| crystal | system | method | remark | result |
|---|---|---|---|---|
| clean ruthenium (10-10) surface | full inhibitor layer of butanethiol (bound by BuSH → C4H9S* + ½ H2), 0.92 nm² cell, 6.5 molecules per nm² | r2SCAN+rVV10 | its electronic state is in doubt | mean S–Ru bond distance between adsorbate and surface 2.38 Å; mean Bader charge of the largest adsorbed fragment of a molecule -0.32 e; change in cell dipole moment relative to the uninhibited surface, positive with the positive end outward 1.08 e Å |
| amorphous SiO₂ with 4.1 OH/nm² | reaction O-H* + Ru(tmm)(CO)3 → O-Ru(CO)3(tmm·H)* (Ru(tmm)(CO)3 = tricarbonyl(trimethylenemethane)ruthenium) at a full inhibitor layer of (dimethylamino)dimethyl(3,3,3-trifluoropropyl)silane (bound by SiMe2(C2H4CF3)(NMe2) + H* → SiC5H10F3* + C2H7N; 2.1 per nm²), 1.45 nm² cell, gas at 10 Pa | transition-state theory on r2SCAN+rVV10 | not checked against measurements; from a constrained structure, not a true saddle; one patch of a glass that a learned potential made; the slab has a lower form; with estimated vibrations | Arrhenius activation energy for reaction from the adsorbed state (250 °C) 1.48 eV; base-10 logarithm of the Arrhenius A factor for reaction from the adsorbed precursor state in s⁻¹ at 250 °C 11.9; log10 of the forward rate constant from the adsorbed state (s⁻¹) at 250 °C -2.3; base-10 logarithm of the reverse rate coefficient in s⁻¹ at 250 °C 5.1; log10 of the forward turnover frequency in s⁻¹ at 250 °C, neglecting the reverse reaction -10.6 |
| amorphous HfO₂ with 6.7 OH/nm² | reaction C6H4N3* + H2O → benzotriazole + OH* at a full inhibitor layer of benzotriazole (bound by benzotriazole + OH* → C6H4N3* + H2O; 4.2 per nm²), 1.19 nm² cell, gas at 10 Pa | transition-state theory on optB88-vdW//r2SCAN+rVV10 | r2SCAN+rVV10 missed its lab check on layers' densities and losses; one patch of a glass that a learned potential made; the loss may only thin the layer | log10 of the site-normalized net reaction rate in s⁻¹ at 150 °C, with competing channels neglected 2.3; log10 of the site-normalized net reaction rate in s⁻¹ at 250 °C, with competing channels neglected 3.1; log10 of the site-normalized net reaction rate in s⁻¹ at 350 °C, with competing channels neglected 3.5; log10 of the site-normalized net reaction rate in s⁻¹ at 450 °C, with competing channels neglected 3.8 |
| Cu2O(100) with 5.6 bridging OH per nm² (a model of copper's native oxide), carrying the product of O-H* + CoCp2 → O-Co(C5H5)* + CpH | reaction Co(C5H5)* + H2 → CoH* + CpH, 1.43 nm² cell, gas at 10 Pa | transition-state theory on HSE06-D3(BJ)//r2SCAN+rVV10 | not checked against measurements; a bond of the adsorbed molecule is much longer than in the gas; a spin crossing wasn't calculated; the precursor's own reaction is doubtful | Arrhenius activation energy for reaction from the adsorbed state (250 °C) 0.79 eV; log10 of the forward rate constant from the adsorbed state (s⁻¹) at 250 °C 5.1 |
| a-Si₃N₄ slab terminated by NH₂ (4.3 nm⁻²) and NH (4.3 nm⁻²) | reaction C11H19O2* + H2O → Hthd + OH* at a full inhibitor layer of 2,2,6,6-tetramethyl-3,5-heptanedione (enol) (bound by Hthd + NH2* → C11H19O2* + NH3; 1.7 per nm²), 1.16 nm² cell, gas at 10 Pa | transition-state theory on HSE06-D3(BJ)//r2SCAN+rVV10 | r2SCAN+rVV10 missed its lab check on layers' densities and losses; crowded by its periodic images; its edge-sharing tetrahedra may be unusually reactive; one patch of a glass that a learned potential made; the slab has a lower form | Arrhenius activation energy for reaction from the adsorbed state (250 °C) 0.80 eV; log10 of the forward rate constant from the adsorbed state (s⁻¹) at 250 °C 3.1 |
| amorphous WO3 with 4.1 OH per nm² (a model of tungsten's native oxide), carrying the product of MoF6 → MoF5* + F* | reaction MoF5* + H2 → MoHF4* + HF, 1.46 nm² cell | rev-vdW-DF2//r2SCAN+rVV10 | not checked against measurements; a higher saddle may lie on the way; an unconfirmed saddle; one patch of a glass that a learned potential made; the precursor's own reaction is doubtful | ΔE‡ (from the adsorbed state) 1.64 eV; saddle-point energy relative to the isolated reactants 1.54 eV |
| TiN (100), bare | reaction Mo(cht)(CO)3 → C10H7MoO3* + H* (by C-H scission, on the surface's metal atoms; Mo(cht)(CO)3 = tricarbonyl(cycloheptatriene)molybdenum) at a full inhibitor layer of pyridine (bound by pyridine → C5H4N* + ½ H2; 4.5 per nm²), 1.78 nm² cell | r2SCAN+rVV10 | not checked against measurements; a higher saddle may lie on the way | saddle-point energy relative to the isolated reactants 2.51 eV; ΔE‡ shift of the TS level by the inhibitor (inhibited − uninhibited, best site on each) 3.23 eV |
| hydroxylated monoclinic ZrO2(-111), with 4.5 bridging OH per nm², carrying the product of Ru(acac)2(CO)2 → Ru(acac)(CO)2* + acac* | reaction Ru(acac)(CO)2* + H2 → RuH(CO)2* + Hacac, 1.33 nm² cell, gas at 10 Pa | transition-state theory on optB88-vdW//r2SCAN+rVV10 | not checked against measurements; a higher saddle may lie on the way; the precursor's own reaction is doubtful | log10 of the site-normalized net reaction rate in s⁻¹ at 150 °C, with competing channels neglected -13.9; log10 of the site-normalized net reaction rate in s⁻¹ at 250 °C, with competing channels neglected -10.3; log10 of the site-normalized net reaction rate in s⁻¹ at 350 °C, with competing channels neglected -8.2; log10 of the site-normalized net reaction rate in s⁻¹ at 450 °C, with competing channels neglected -6.7 |